r²SCAN+rVV10 with HSE06 band edges predicts that R-3c AlF3(01-12) on Pnma Ca2Ge(001) has a valence band offset E<sub>v</sub>(AlF<sub>3</sub>) − E<sub>v</sub>(Ca<sub>2</sub>Ge) of -8.04 eV and a conduction band offset E<sub>c</sub>(AlF<sub>3</sub>) − E<sub>c</sub>(Ca<sub>2</sub>Ge) of 2.01 eV.

r²SCAN+rVV10 with HSE06 band edges gives F-43m BN(110) on Pna21 MgSiN2(010) a valence band offset E<sub>v</sub>(BN) − E<sub>v</sub>(MgSiN<sub>2</sub>) of 0.00 eV and a conduction band offset E<sub>c</sub>(BN) − E<sub>c</sub>(MgSiN<sub>2</sub>) of 0.20 eV.